At the r²SCAN+rVV10 level, a free-standing β-Ga2O3 (-201) slab (C2/m phase) with 6 cation layers (ε∥ = -2% (biaxial), both faces clean, (hkl) in the 12.2 × 3.0 × 5.8 Å setting) (remark: not checked against measurements; the k-mesh can miss a band edge) shows a mean IE of the two faces of 8.06 eV, an E_vac − E_CBM averaged over both faces of 5.05 eV and a computed bandgap (counting any surface states) of 3.0 eV. At the HSE06 on r²SCAN geometries level, a Zn atom (bonded to 4 O; 3.90 Å from the defect) at an O vacancy holding two H (charge +2; as one H on metal and a hydroxyl; the missing O was bonded to 1 In, 1 Ga and 2 Zn; nearest metals In at 2.0 Å, Zn at 2.2 Å, Zn at 2.4 Å, Ga at 2.6 Å and Zn at 3.5 Å) in In-Ga-Zn oxide (amorphous, 1:1:2 metal atomic ratio) (remark: such values missed their lab check; a learned potential made the glass; includes a lasting rearrangement of the glass) shows a ⁶⁷Zn NQCC (C_Q) of 11.3 MHz.